Computed values

Crystal & System & Method & Remark & E(0/-1) − E$_V$(β-Ga$_2$O$_3$) [eV] \\
\hline
interstitial H near the amorphous SiO$_2$/β-Ga$_2$O$_3$(010) interface & on the a-SiO$_2$ side, 0.6 Å from interface 2, bonds: 1 O at charge +1, 1 Ga at charge -1 & DFT-r2SCAN & one site in one model; a metastable level in HSE06; the same calculation in HSE06 missed its lab check & 1.12 \\